Calculated properties

## initially bare Ag(100), after adsorbing 9.0 O per nm², 1.33 nm² cell
r2SCAN+rVV10 results
remark: a rebuilt layer, which a real surface needn't reach; from a provisional projection
mean ICOHP of the intact Ag–Ag back bonds before modification, for surface Ag bonded to 2 O of the added atoms: -0.65 eV
ICOHP_avg,after of retained Ag–Ag back bonds for surface Ag coordinated by 2 added O: -0.47 eV